Computed values

We ran ωB97M-V//r²SCAN+rVV10 on ZrCp2Me2 adsorbed on α-cristobalite SiO2(101) with 4.9 single silanols per nm² (coverage 0.61 per nm², intact) (remark: the same calculation in r2SCAN+rVV10 missed its lab check) and found that its adsorption energy (negative if bound) is -0.92 eV.

When HfF4 bound to hydroxylated α-Al2O3(0001), areal density of bridging OH 15.3/nm² (molecular adsorption, coverage 0.73 nm⁻²) is calculated with rev-vdW-DF2//r²SCAN+rVV10 (remark: not checked against measurements), the adsorption energy (negative if bound) is -2.07 eV.

We ran HSE06-D3//r²SCAN+rVV10 on SiH4 adsorbed on bare monoclinic HfO2(001) (coverage 0.95 per nm², intact) (remark: not checked against measurements; the surface is metastable, as it has a lower form; at best metastable, as a reacted form is lower in r2SCAN+rVV10; a bond of the surface opens) and found that its adsorption energy (negative if bound) is -1.75 eV.

We ran r²SCAN+rVV10 on SiCl4(ads) on clean Ru(0001) (molecular adsorption, coverage 0.99 nm⁻²) (remark: this method missed its lab check; at best metastable, as a reacted form is lower in r2SCAN+rVV10) and found that its adsorption energy (negative if bound) is -0.81 eV.